Al$_{2}$O$_{3}$/Ge(001) stack, Ge atom (bonded to 1 N at 1.92 Å and 3 Ge at 2.47 to 2.58 Å; bonded to the added N; 1.8 Å into the Ge from the interface) at a Ge dangling bond (backed by three Ge) with N in place of the Ge (charge -1; spin moment 1 μB; 1.2 Å into the Ge from the interface) in a stack by r2SCAN ΔSCF on HSE06 geometries (remark: atoms' shifts narrowly missed their lab check; one small model of the interface; the mean of any spin-split line) → Ge 2p binding energy shift with respect to the same atom without the defect -0.03 eV
GeO2 on Ge(001) (model 2), Ge atom (bonded to 3 Ge at 2.46 to 2.51 Å; 0.0 Å from the defect's centre; 2.0 Å into the Ge from the interface) at a Ge dangling bond (backed by three Ge) (charge -1; 2.0 Å into the Ge from the interface) in a stack by r2SCAN ΔSCF on HSE06 geometries (remark: atoms' shifts narrowly missed their lab check; one small model of the interface) → Ge 2p binding energy shift with respect to the same atom without the defect -1.01 eV